DFT results

## CdMo6S8(01-12) surface in R-3, S termination above S and Mo
r2SCAN meta-GGA results
half the trace of the surface stress tensor (tensile positive): 0.5 N/m

## BeZnGe2As4 in I-4, Be_Ge defect, 2b lattice site, (x, y, z) = (0, 0, 0.5), growth limit where this defect forms most easily
r²SCAN with HSE06 band edges results
remark: further charges may be stable
formation energy with the Fermi level at midgap: 0.11 eV

## fibrous red P in P-1, self-trapped hole
r²SCAN+rVV10 results
remark: no self-trapped carrier was found
EST: 0.00 eV

## chalcopyrite magnesium silicon arsenide
r2SCAN meta-GGA results
volume: 23 Å³ per atom

## InCrF6 in R-3, (01-12) surface, ending in F over 2 F, from the bulk band edges
r²SCAN+U results
ionization potential: 9.0 eV

## TiSn9O20 in C2/m, Al_Ti defect
r²SCAN with HSE06 band edges results
remark: further charges may be stable
number of singly occupied orbitals in the 0 charge state: 1
number of singly occupied orbitals in the -1 charge state: 0.00

## Magnéli phase V9O17
r2SCAN meta-GGA results
magnetic moment per atom: 0.4 Bohr magnetons per atom

## Sr6SeS5 in C2/m, Se_i defect
HSE06 hybrid DFT results
remark: further charges may be stable
(2+/0) level relative to the valence band maximum: 0.38 eV
(2+/0) level's depth below the conduction band minimum: 2.97 eV

## MgGa2SnAs4 in I-42m, Zn_Ga defect
r²SCAN+rVV10 with HSE06 band edges results
(0/−) level relative to the valence band maximum: 0.03 eV
(0/−) level's depth below the conduction band minimum: 1.14 eV

## zircon-type yttrium chromate(V), (101) surface plane, O termination above CrO and 2 O
r2SCAN meta-GGA results
out-of-plane displacement of outer oxygen atoms (positive away from the slab centre): -0.06 Å

## MgGa2SiAs4 in I-42m, (110) surface, ending in As over 2 Ga, from the bulk band edges
HSE06 hybrid DFT results
ionization potential: 5.6 eV

## Y2Zr8O19(001) surface in P-4m2, O termination above Zr, O, O and Zr, from the bulk band edges
HSE06 hybrid DFT results
ionization potential: 8.4 eV